Simulation summary

crystal	case	theory	remark	enthalpy at 298 K relative to the separated reactants [kJ/mol]
the reactant complex of the gas-phase protolysis WH2Cp2 + HBr → WH2CpBr + CpH	singlet	ωB97M-V//ωB97X-D3(BJ)	not checked against measurements	-33.5
product complex for the gas-phase protonolysis reaction Pt(CH3O)2F4 + CH3OH → Pt(CH3O)3F3 + HF	total spin 1	PW6B95-D3(BJ)//ωB97X-D3(BJ)	not checked against measurements; strong spin-orbit coupling is left out	-66.3
pre-abstraction complex for RhH(PF3)4 + NH2 → Rh(PF3)4 + NH3 (gas phase)	doublet spin state	ωB97M-V//ωB97X-D3(BJ)	not checked against measurements	-6.4
the reactant complex of the gas-phase ligand exchange CoCl2 + SiH2I2 → CoClI + SiH2ClI	quartet	r²SCAN-D4//ωB97X-D3(BJ)	not checked against measurements	-52.1
reactant complex of the gas-phase ligand exchange Cu(dmap)2 + SiH2Cl2 → CuH(dmap) + SiHCl2OCH(CH2N(CH3)2)(CH3)	doublet; dmap: 1-dimethylamino-2-propoxide	r²SCAN-D4//ωB97X-D3(BJ)	not checked against measurements	-58.9
the reactant complex of the gas-phase ligand exchange ReCl5 + SiH3N(CH3)2 → Re(N(CH3)2)Cl4 + SiH3Cl	triplet	PW6B95-D3(BJ)//ωB97X-D3(BJ)	not checked against measurements; strong spin-orbit coupling is left out	-76.7
post-reaction complex for the gas-phase ligand metathesis TaH2Br3 + AlH3 → TaH3Br2 + AlH2Br	S = 0	ωB97M-V//ωB97X-D3(BJ)	not checked against measurements	-168.7
the reactant complex of the gas-phase protolysis Co(EtCp)2 + HCOOH → Co(EtCp)(HCOO) + EtCpH	doublet; EtCpH: 1-ethylcyclopentadiene	PBE0-D3(BJ)//ωB97X-D3(BJ)	not checked against measurements	-26.2